| formula | space group | case | experiment | method | remark | result |
|---|---|---|---|---|---|---|
| HfSSe | P3m1 | sheet, 1 layer | - | PET-OMat-S (machine-learned potential) | doubtful: it includes the strain energy of another functional's geometry | ΔHf -1.47 eV/atom |
| w-boron nitride | - | (112̄0) surface plane, 7.6 Å thick | - | DFT-HSE06 | - | ionization energy 7.52 eV |
| Al₆As₃SbP₂ | Cm | - | - | PET-OMAD-S (machine-learned potential) | - | cell volume per atom 22.9 Å³ per atom |
| ordered GeTe₀.₅Se₀.₅ | Pmc2₁ | 2D form, 4 layers thick | - | rev-vdW-DF2 | doubtful: the gap is so narrow that the bands may be inverted | harmonic average of the effective mass of holes over crystal directions 0.248 m_0 |
| silicon carbide | Cm | boron incorporated on the carbon sublattice (next to 2 C and 2 Si), substituted fraction x = 1/15 | - | DFT (LDA) | - | substitution energy E_sub -1.97 eV |
| ScSn3 | P63/mmc | (0001) surface, 5.6 Å film | - | DFT-PBEsol | doubtful | DOS within ~0.2 eV of EF 0.528 states/eV per atom |
| monoclinic sodium hydroxide | P2₁/m | neutral interstitial oxygen, calculated in a cell of 24 atoms | - | DFT-PBE | - | calculated maximum bandgap in the neighbourhood of the Fermi energy 2.632 eV; calculated E_LUMO − E_HOMO 0.279 eV |
| molybdenum diphosphide | C2/m | (100) surface plane, 3.7 Å thick | - | DFT-PBEsol | - | mean nearest-neighbour distance 2.419 Å; z_max − z_min of the slab's atomic positions 1.855 Å; minimum atomic pair distance r_min 2.418 Å |
| hcp platinum | - | (112̄0) surface plane, 6.9 Å thick | Pt (Fm-3m): mean surface energy 2.28 J/m² (at the melting point) | DFT-PBE | - | surface energy 1.70 J m-2 |
| NbPSe | Immm | (100) surface plane, 5.1 Å thick | - | DFT-PBEsol | - | surface energy 1.42 J m-2 |
| tungsten molybdenum carbide (WMoC) | P3m1 | - | - | DFT-PBEsol | - | ΔHf -0.09 eV/atom |
| BiSbTe₃ | R3̄m | 2D form, 2 layers thick | - | PBE+D3(BJ) | - | mean nearest-neighbour distance 3.057 Å; geometric thickness (center to center of the outermost atoms) 17.58 Å; avg. interlayer spacing 10.19 Å |
| InAl2P2As | Imm2 | (100) surface, 8.0 Å film | - | DFT-PBE | - | calculated E_gap 1.33 eV |
| Cu₃Ru intermetallic | Pm3̄m | - | - | DFT-r2SCAN | - | calculated E_gap 0.00 eV |
| KYS2 | R-3m | (11-20) surface, 4.1 Å film | - | DFT-HSE06 | - | ionization energy 5.96 eV |
| titanium tantalum silicide (TiTaSi₄) | C2/m | (110) surface plane, 6.8 Å thick | - | PET-MAD-S 1.6 (machine-learned potential) | - | surface energy 2.17 J m-2 |